LDA gives TiO2 (anatase, 8 f.u.) with Mg on 1 of the Ti sites and 2 H in interstitial positions (most favorable arrangement found, P1 symmetry, no external stress, a ≤ b in the ideal anatase frame) (remark: the same calculation in PBEsol on the r2SCAN+rVV10 structure missed its lab check) an optical permittivity along a of 6.34, an optical permittivity along b of 6.33 and an optical permittivity along c of 5.45.